r2SCAN run on hexagonal osmium (P63/mmc, no. 194), free-standing [10-10] NW (diameter 0.87 nm), 20 atoms per unit cell, T = 300 K, transport along the wire axis, projected onto atomic spheres (remark: magnetic here, unlike the bulk, perhaps spuriously; functionals differ widely on its moments) finished: relative contribution of under-coordinated atoms to the ballistic conductance = 85.0 %
r2SCAN run on cubic gold (Fm-3m, no. 225), free-standing (110) nanofilm (thickness 3.06 nm), 21 ML, T = 300 K, I ∥ [1-10], atomic-sphere projection finished: G_layer/G_total (ballistic, layer 1 from the top) = 4.6 %, G_layer/G_total (ballistic, layer 2 from the top) = 4.9 %, G_layer/G_total (ballistic, layer 3 from the top) = 4.7 %, G_layer/G_total (ballistic, layer 4 from the top) = 4.7 %, G_layer/G_total (ballistic, layer 5 from the top) = 4.8 %, G_layer/G_total (ballistic, layer 6 from the top) = 4.7 %
r2SCAN run on cubic copper (Fm-3m, no. 225), free-standing (111) nanofilm (thickness 1.24 nm), 6 atomic layers thick, top surface covered by an ordered fluorine overlayer at 9 atoms nm⁻², T = 300 K, current ∥ [10-1], from atomic-sphere projections finished: ballistic conductance fraction on the F adatoms = 2.1 %, G_layer/G_total (ballistic, layer 1 from the top) = 14.7 %, G_layer/G_total (ballistic, layer 2 from the top) = 16.1 %, G_layer/G_total (ballistic, layer 3 from the top) = 16.7 %, G_layer/G_total (ballistic, layer 4 from the top) = 17.0 %, G_layer/G_total (ballistic, layer 5 from the top) = 16.4 %
r2SCAN run on orthorhombic titanium disilicide (Fddd, no. 70), free-standing (001) nanofilm (thickness 2.98 nm), slab of 14 atomic planes at 300 K, current flow parallel to [1-10], indexed with a shortest and c longest, site-projected within atomic spheres finished: proportion of the total ballistic conductance G_bal on the Ti and Si atoms of plane 7 from the top = 7.4 %
r2SCAN run on cubic nickel monoaluminide (Pm-3m, no. 221), free-standing (110) nanofilm (thickness 0.61 nm), 3 atomic layers thick, top surface covered by an ordered oxygen overlayer at 8.6 atoms nm⁻², T = 300 K, current ∥ [001], from atomic-sphere projections finished: ballistic conductance fraction on the O adatoms = 3.9 %, proportion of the total ballistic conductance G_bal on the Al and Ni atoms of plane 1 from the top = 29.7 %, proportion of the total ballistic conductance G_bal on the Al and Ni atoms of plane 2 from the top = 28.7 %, proportion of the total ballistic conductance G_bal on the Al and Ni atoms of plane 3 from the top = 37.7 %
r2SCAN run on tetragonal niobium arsenide (I41md, no. 109), free-standing (001) nanofilm (thickness 0.59 nm), 4-atomic-layer film with inequivalent surfaces, ordered Cl overlayer (8.3 atoms nm⁻²) on the Nb-terminated top side, at 300 K, current parallel to the less conductive in-plane <100> axis, atomic-sphere projection finished: ballistic conductance fraction on the Cl adatoms = 3.3 %, proportion of the total ballistic conductance G_bal in atomic plane 1 from the top (a plane of niobium) = 49.2 %, proportion of the total ballistic conductance G_bal in atomic plane 2 from the top (a plane of arsenic) = 4.6 %, proportion of the total ballistic conductance G_bal in atomic plane 3 from the top (a plane of niobium) = 27.3 %, proportion of the total ballistic conductance G_bal in atomic plane 4 from the top (a plane of arsenic) = 15.6 %
r2SCAN run on cubic cobalt disilicide (Fm-3m, no. 225), free-standing (111) nanofilm (thickness 1.74 nm), 17-layer slab, Si-terminated on both sides, outermost Si–Si interlayer spacing 1.53 Å before relaxation, transport along [10-1] at 300 K, projected onto atomic spheres finished: proportion of the total ballistic conductance G_bal in atomic plane 1 from the top (a plane of silicon) = 3.3 %, proportion of the total ballistic conductance G_bal in atomic plane 2 from the top (a plane of silicon) = 2.4 %, proportion of the total ballistic conductance G_bal in atomic plane 3 from the top (a plane of cobalt) = 15.1 %, proportion of the total ballistic conductance G_bal in atomic plane 4 from the top (a plane of silicon) = 1.6 %, proportion of the total ballistic conductance G_bal in atomic plane 5 from the top (a plane of silicon) = 1.8 %, proportion of the total ballistic conductance G_bal in atomic plane 6 from the top (a plane of cobalt) = 14.1 %
r2SCAN run on cubic rhodium aluminide (Pm-3m, no. 221), free-standing [100] NW (diameter 1.16 nm), longitudinal transport at 300 K, one 24-atom Al12Rh12 unit per period, from projections onto atom-centered spheres finished: relative contribution of under-coordinated atoms to the ballistic conductance = 75.0 %
r2SCAN run on cubic ruthenium aluminide (Pm-3m, no. 221), free-standing (111) nanofilm (thickness 3.01 nm), 35 atomic layers thick, Al-terminated top and bottom, current in the [10-1] direction at 300 K, site-projected within atomic spheres finished: proportion of the total ballistic conductance G_bal in atomic plane 7 from the top (a plane of aluminum) = 0.1 %, proportion of the total ballistic conductance G_bal in atomic plane 8 from the top (a plane of ruthenium) = 5.6 %, proportion of the total ballistic conductance G_bal in atomic plane 9 from the top (a plane of aluminum) = 0.2 %, proportion of the total ballistic conductance G_bal in atomic plane 10 from the top (a plane of ruthenium) = 6.1 %, proportion of the total ballistic conductance G_bal in atomic plane 11 from the top (a plane of aluminum) = 0.2 %, proportion of the total ballistic conductance G_bal in atomic plane 12 from the top (a plane of ruthenium) = 5.7 %
r2SCAN run on cubic nickel disilicide (Fm-3m, no. 225), free-standing (111) nanofilm (thickness 1.24 nm), 12 atomic planes, both surfaces ending in Si 0.78 Å above the adjacent Ni plane as cut, ordered O overlayer adsorbed on the upper surface at 8 atoms nm⁻², current in the [10-1] direction at 300 K, from atomic-sphere projections finished: proportion of the total ballistic conductance G_bal in atomic plane 6 from the top (a plane of silicon) = 4.1 %, proportion of the total ballistic conductance G_bal in atomic plane 7 from the top (a plane of silicon) = 4.3 %, proportion of the total ballistic conductance G_bal in atomic plane 8 from the top (a plane of nickel) = 14.8 %, proportion of the total ballistic conductance G_bal in atomic plane 9 from the top (a plane of silicon) = 3.6 %, proportion of the total ballistic conductance G_bal in atomic plane 10 from the top (a plane of silicon) = 2.8 %, proportion of the total ballistic conductance G_bal in atomic plane 11 from the top (a plane of nickel) = 17.6 %
r2SCAN run on cubic rhodium metal (Fm-3m, no. 225), free-standing (111) nanofilm (thickness 0.66 nm), 3 atomic layers thick, top surface covered by an ordered nitrogen overlayer at 8 atoms nm⁻², T = 300 K, current ∥ [10-1], from atomic-sphere projections (remark: magnetic here, unlike the bulk, perhaps spuriously; functionals differ widely on its moments; the adsorbed layer is unstable against desorbing as molecules) finished: ballistic conductance fraction on the N adatoms = 1.7 %, G_layer/G_total (ballistic, layer 1 from the top) = 24.7 %, G_layer/G_total (ballistic, layer 2 from the top) = 36.7 %, G_layer/G_total (ballistic, layer 3 from the top) = 36.9 %
PBEsol run on cubic cobalt aluminide (Pm-3m, no. 221), free-standing (110) nanofilm (thickness 1.2 nm), 6 atomic layers thick, top surface covered by an ordered fluorine overlayer at 8.9 atoms nm⁻², T = 300 K, current ∥ [001], from atomic-sphere projections finished: proportion of the total ballistic conductance G_bal on the Al and Co atoms of plane 6 from the top = 28.1 %
r2SCAN run on cubic iridium (Fm-3m, no. 225), free-standing (111) nanofilm (thickness 2.22 nm), 10 ML, T = 300 K, I ∥ [10-1], atomic-sphere projection finished: G_layer/G_total (ballistic, layer 1 from the top) = 12.3 %, G_layer/G_total (ballistic, layer 2 from the top) = 10.3 %, G_layer/G_total (ballistic, layer 3 from the top) = 8.9 %, G_layer/G_total (ballistic, layer 4 from the top) = 9.1 %, G_layer/G_total (ballistic, layer 5 from the top) = 9.5 %
r2SCAN run on hexagonal tungsten carbide (P-6m2, no. 187), free-standing (0001) nanofilm (thickness 2.41 nm), 17 atomic layers thick, W-terminated top and bottom, current in the [11-20] direction at 300 K, site-projected within atomic spheres finished: proportion of the total ballistic conductance G_bal in atomic plane 1 from the top (a plane of tungsten) = 19.8 %, proportion of the total ballistic conductance G_bal in atomic plane 2 from the top (a plane of carbon) = 2.3 %, proportion of the total ballistic conductance G_bal in atomic plane 3 from the top (a plane of tungsten) = 7.7 %, proportion of the total ballistic conductance G_bal in atomic plane 4 from the top (a plane of carbon) = 1.1 %, proportion of the total ballistic conductance G_bal in atomic plane 5 from the top (a plane of tungsten) = 6.7 %, proportion of the total ballistic conductance G_bal in atomic plane 6 from the top (a plane of carbon) = 1.1 %
r2SCAN run on tetragonal copper dialuminide (I4/mcm, no. 140), free-standing (110) nanofilm (thickness 1.84 nm), 17-layer slab, Al-terminated on both sides, outermost Al–Al interlayer spacing 1.35 Å before relaxation, ordered F adlayer on the top surface at 4.9 atoms/nm², transport along [001] at 300 K, projected onto atomic spheres finished: proportion of the total ballistic conductance G_bal in atomic plane 12 from the top (a plane of aluminum) = 2.9 %, proportion of the total ballistic conductance G_bal in atomic plane 13 from the top (a plane of aluminum) = 5.7 %, proportion of the total ballistic conductance G_bal in atomic plane 14 from the top (a plane of aluminum) = 2.5 %, proportion of the total ballistic conductance G_bal in atomic plane 15 from the top (a plane of copper) = 14.2 %, proportion of the total ballistic conductance G_bal in atomic plane 16 from the top (a plane of aluminum) = 2.4 %, proportion of the total ballistic conductance G_bal in atomic plane 17 from the top (a plane of aluminum) = 5.9 %
r2SCAN run on hexagonal molybdenum phosphide (P-6m2, no. 187), free-standing (0001) nanofilm (thickness 0.8 nm), 5 atomic layers thick, P-terminated top and bottom, current in the [11-20] direction at 300 K, site-projected within atomic spheres finished: proportion of the total ballistic conductance G_bal in atomic plane 1 from the top (a plane of phosphorus) = 13.9 %, proportion of the total ballistic conductance G_bal in atomic plane 2 from the top (a plane of molybdenum) = 33.4 %, proportion of the total ballistic conductance G_bal in atomic plane 3 from the top (a plane of phosphorus) = 5.3 %